Calculated properties

an isolated pair of neutral In and Lu atoms, lowest electronic state found by scalar-relativistic r2SCAN -> highest occupied molecular orbital (HOMO) energy at r = 1.5 Å -3.92 eV, highest occupied molecular orbital (HOMO) energy at r = 1.6 Å -3.83 eV, highest occupied molecular orbital (HOMO) energy at r = 1.8 Å -3.62 eV, highest occupied molecular orbital (HOMO) energy at r = 2 Å -4.19 eV, highest occupied molecular orbital (HOMO) energy at r = 2.2 Å -4.27 eV, highest occupied molecular orbital (HOMO) energy at r = 2.4 Å -4.34 eV
isolated S⁰–Cs⁰ atom pair, lowest electronic state found by scalar-relativistic r2SCAN -> highest occupied molecular orbital (HOMO) energy at r = 2 Å -3.53 eV, highest occupied molecular orbital (HOMO) energy at r = 2.2 Å -4.38 eV, highest occupied molecular orbital (HOMO) energy at r = 2.4 Å -4.63 eV
an isolated pair of neutral Rb and Mo atoms, lowest electronic state found by scalar-relativistic r2SCAN -> highest occupied molecular orbital (HOMO) energy at r = 1.4 Å -3.57 eV, highest occupied molecular orbital (HOMO) energy at r = 1.5 Å -3.06 eV, highest occupied molecular orbital (HOMO) energy at r = 1.6 Å -2.97 eV, highest occupied molecular orbital (HOMO) energy at r = 1.8 Å -2.73 eV, highest occupied molecular orbital (HOMO) energy at r = 2 Å -3.13 eV, highest occupied molecular orbital (HOMO) energy at r = 2.2 Å -3.16 eV
an isolated pair of neutral Ca and Te atoms, lowest electronic state found by scalar-relativistic r2SCAN -> highest occupied molecular orbital (HOMO) energy at r = 0.6 Å -3.65 eV, highest occupied molecular orbital (HOMO) energy at r = 0.7 Å -3.18 eV, highest occupied molecular orbital (HOMO) energy at r = 0.8 Å -3.81 eV, highest occupied molecular orbital (HOMO) energy at r = 0.9 Å -4.71 eV, highest occupied molecular orbital (HOMO) energy at r = 1 Å -4.17 eV, highest occupied molecular orbital (HOMO) energy at r = 1.1 Å -3.02 eV
isolated Br⁰–In⁰ atom pair, lowest electronic state found by scalar-relativistic r2SCAN -> highest occupied molecular orbital (HOMO) energy at r = 0.3 Å -2.99 eV, highest occupied molecular orbital (HOMO) energy at r = 0.35 Å -3.31 eV, highest occupied molecular orbital (HOMO) energy at r = 0.4 Å -2.17 eV, highest occupied molecular orbital (HOMO) energy at r = 0.45 Å -3.03 eV, highest occupied molecular orbital (HOMO) energy at r = 0.5 Å -3.29 eV, highest occupied molecular orbital (HOMO) energy at r = 0.6 Å -2.53 eV
isolated Ti⁰–Se⁰ atom pair, lowest electronic state found by scalar-relativistic r2SCAN -> highest occupied molecular orbital (HOMO) energy at r = 0.25 Å -4.87 eV, highest occupied molecular orbital (HOMO) energy at r = 0.3 Å -4.48 eV, highest occupied molecular orbital (HOMO) energy at r = 0.35 Å -4.32 eV, highest occupied molecular orbital (HOMO) energy at r = 0.4 Å -6.25 eV, highest occupied molecular orbital (HOMO) energy at r = 0.45 Å -5.26 eV, highest occupied molecular orbital (HOMO) energy at r = 0.5 Å -4.94 eV
isolated As⁰–Ag⁰ atom pair, lowest electronic state found by scalar-relativistic r2SCAN (remark: the basis may hold a barely bound electron too tightly) -> highest occupied molecular orbital (HOMO) energy at r = 0.35 Å -0.41 eV
isolated He⁰–Pt⁰ atom pair, lowest electronic state found by scalar-relativistic r2SCAN -> highest occupied molecular orbital (HOMO) energy at r = 0.1 Å -6.73 eV, highest occupied molecular orbital (HOMO) energy at r = 0.125 Å -6.73 eV, highest occupied molecular orbital (HOMO) energy at r = 0.15 Å -6.73 eV, highest occupied molecular orbital (HOMO) energy at r = 0.2 Å -6.76 eV, highest occupied molecular orbital (HOMO) energy at r = 0.25 Å -6.82 eV, highest occupied molecular orbital (HOMO) energy at r = 0.3 Å -6.90 eV
an isolated pair of neutral V and Cr atoms, lowest electronic state found by scalar-relativistic r2SCAN -> highest occupied molecular orbital (HOMO) energy at r = 1.8 Å -4.25 eV
isolated Re⁰–Pt⁰ atom pair, lowest electronic state found by scalar-relativistic r2SCAN -> highest occupied molecular orbital (HOMO) energy at r = 1.6 Å -4.25 eV, highest occupied molecular orbital (HOMO) energy at r = 1.8 Å -4.16 eV, highest occupied molecular orbital (HOMO) energy at r = 2 Å -4.66 eV, highest occupied molecular orbital (HOMO) energy at r = 2.2 Å -5.03 eV
an isolated pair of neutral As and Br atoms, lowest electronic state found by scalar-relativistic r2SCAN -> highest occupied molecular orbital (HOMO) energy at r = 0.25 Å -3.61 eV, highest occupied molecular orbital (HOMO) energy at r = 0.3 Å -3.26 eV, highest occupied molecular orbital (HOMO) energy at r = 0.35 Å -4.23 eV, highest occupied molecular orbital (HOMO) energy at r = 0.4 Å -6.18 eV, highest occupied molecular orbital (HOMO) energy at r = 0.45 Å -3.66 eV, highest occupied molecular orbital (HOMO) energy at r = 0.5 Å -2.95 eV
isolated Xe⁰–Os⁰ atom pair, lowest electronic state found by scalar-relativistic r2SCAN -> highest occupied molecular orbital (HOMO) energy at r = 0.9 Å -5.22 eV, highest occupied molecular orbital (HOMO) energy at r = 1 Å -5.39 eV, highest occupied molecular orbital (HOMO) energy at r = 1.1 Å -5.33 eV, highest occupied molecular orbital (HOMO) energy at r = 1.2 Å -4.82 eV, highest occupied molecular orbital (HOMO) energy at r = 1.3 Å -5.31 eV, highest occupied molecular orbital (HOMO) energy at r = 1.4 Å -5.13 eV
an isolated pair of neutral B and Kr atoms, lowest electronic state found by scalar-relativistic r2SCAN -> highest occupied molecular orbital (HOMO) energy at r = 2.6 Å -4.19 eV, highest occupied molecular orbital (HOMO) energy at r = 2.8 Å -4.32 eV, highest occupied molecular orbital (HOMO) energy at r = 3 Å -4.41 eV
an isolated pair of neutral Ar and La atoms, lowest electronic state found by scalar-relativistic r2SCAN -> highest occupied molecular orbital (HOMO) energy at r = 1.2 Å -2.94 eV, highest occupied molecular orbital (HOMO) energy at r = 1.3 Å -2.59 eV, highest occupied molecular orbital (HOMO) energy at r = 1.4 Å -2.49 eV, highest occupied molecular orbital (HOMO) energy at r = 1.5 Å -2.84 eV, highest occupied molecular orbital (HOMO) energy at r = 1.6 Å -2.80 eV, highest occupied molecular orbital (HOMO) energy at r = 1.8 Å -2.71 eV
isolated Ru⁰–Pd⁰ atom pair, lowest electronic state found by scalar-relativistic r2SCAN -> highest occupied molecular orbital (HOMO) energy at r = 0.35 Å -5.30 eV, highest occupied molecular orbital (HOMO) energy at r = 0.4 Å -4.87 eV, highest occupied molecular orbital (HOMO) energy at r = 0.45 Å -4.71 eV, highest occupied molecular orbital (HOMO) energy at r = 0.5 Å -4.52 eV, highest occupied molecular orbital (HOMO) energy at r = 0.6 Å -4.88 eV, highest occupied molecular orbital (HOMO) energy at r = 0.7 Å -4.02 eV
isolated Sb⁰–W⁰ atom pair, lowest electronic state found by scalar-relativistic r2SCAN -> highest occupied molecular orbital (HOMO) energy at r = 0.4 Å -5.40 eV, highest occupied molecular orbital (HOMO) energy at r = 0.45 Å -4.14 eV, highest occupied molecular orbital (HOMO) energy at r = 0.5 Å -4.54 eV, highest occupied molecular orbital (HOMO) energy at r = 0.6 Å -5.52 eV, highest occupied molecular orbital (HOMO) energy at r = 0.7 Å -5.14 eV, highest occupied molecular orbital (HOMO) energy at r = 0.8 Å -4.97 eV
an isolated pair of neutral V and Tl atoms, lowest electronic state found by scalar-relativistic r2SCAN -> highest occupied molecular orbital (HOMO) energy at r = 1.3 Å -4.13 eV, highest occupied molecular orbital (HOMO) energy at r = 1.4 Å -3.84 eV, highest occupied molecular orbital (HOMO) energy at r = 1.5 Å -3.61 eV, highest occupied molecular orbital (HOMO) energy at r = 1.6 Å -3.48 eV, highest occupied molecular orbital (HOMO) energy at r = 1.8 Å -3.82 eV, highest occupied molecular orbital (HOMO) energy at r = 2 Å -3.60 eV
isolated Cr⁰–Ta⁰ atom pair, lowest electronic state found by scalar-relativistic r2SCAN -> highest occupied molecular orbital (HOMO) energy at r = 0.3 Å -5.55 eV, highest occupied molecular orbital (HOMO) energy at r = 0.35 Å -5.45 eV, highest occupied molecular orbital (HOMO) energy at r = 0.4 Å -4.68 eV, highest occupied molecular orbital (HOMO) energy at r = 0.45 Å -3.03 eV, highest occupied molecular orbital (HOMO) energy at r = 0.5 Å -3.22 eV, highest occupied molecular orbital (HOMO) energy at r = 0.6 Å -2.60 eV
an isolated pair of neutral Si and Pb atoms, lowest electronic state found by scalar-relativistic r2SCAN -> highest occupied molecular orbital (HOMO) energy at r = 1.2 Å -6.56 eV, highest occupied molecular orbital (HOMO) energy at r = 1.3 Å -6.39 eV, highest occupied molecular orbital (HOMO) energy at r = 1.4 Å -6.23 eV, highest occupied molecular orbital (HOMO) energy at r = 1.5 Å -6.07 eV, highest occupied molecular orbital (HOMO) energy at r = 1.6 Å -5.92 eV, highest occupied molecular orbital (HOMO) energy at r = 1.8 Å -5.60 eV
isolated Ge⁰–Lu⁰ atom pair, lowest electronic state found by scalar-relativistic r2SCAN -> highest occupied molecular orbital (HOMO) energy at r = 2.4 Å -4.08 eV
an isolated pair of neutral Be and Kr atoms, lowest electronic state found by scalar-relativistic r2SCAN -> highest occupied molecular orbital (HOMO) energy at r = 0.1 Å -3.04 eV, highest occupied molecular orbital (HOMO) energy at r = 0.125 Å -3.04 eV, highest occupied molecular orbital (HOMO) energy at r = 0.15 Å -3.14 eV, highest occupied molecular orbital (HOMO) energy at r = 0.2 Å -3.20 eV, highest occupied molecular orbital (HOMO) energy at r = 0.25 Å -3.27 eV, highest occupied molecular orbital (HOMO) energy at r = 0.3 Å -2.85 eV
isolated N⁰–Ir⁰ atom pair, lowest electronic state found by scalar-relativistic r2SCAN -> highest occupied molecular orbital (HOMO) energy at r = 0.2 Å -5.52 eV, highest occupied molecular orbital (HOMO) energy at r = 0.25 Å -5.50 eV, highest occupied molecular orbital (HOMO) energy at r = 0.3 Å -5.12 eV, highest occupied molecular orbital (HOMO) energy at r = 0.35 Å -4.71 eV, highest occupied molecular orbital (HOMO) energy at r = 0.4 Å -4.50 eV, highest occupied molecular orbital (HOMO) energy at r = 0.45 Å -4.36 eV
isolated Mo⁰–Te⁰ atom pair, lowest electronic state found by scalar-relativistic r2SCAN -> highest occupied molecular orbital (HOMO) energy at r = 0.35 Å -5.36 eV, highest occupied molecular orbital (HOMO) energy at r = 0.4 Å -4.61 eV, highest occupied molecular orbital (HOMO) energy at r = 0.45 Å -4.75 eV, highest occupied molecular orbital (HOMO) energy at r = 0.5 Å -4.69 eV, highest occupied molecular orbital (HOMO) energy at r = 0.6 Å -4.00 eV, highest occupied molecular orbital (HOMO) energy at r = 0.7 Å -4.03 eV
an isolated pair of neutral Ir atoms, lowest electronic state found by scalar-relativistic r2SCAN -> highest occupied molecular orbital (HOMO) energy at r = 1 Å -4.79 eV, highest occupied molecular orbital (HOMO) energy at r = 1.1 Å -4.52 eV, highest occupied molecular orbital (HOMO) energy at r = 1.2 Å -4.36 eV, highest occupied molecular orbital (HOMO) energy at r = 1.3 Å -4.41 eV, highest occupied molecular orbital (HOMO) energy at r = 1.4 Å -4.48 eV, highest occupied molecular orbital (HOMO) energy at r = 1.5 Å -4.56 eV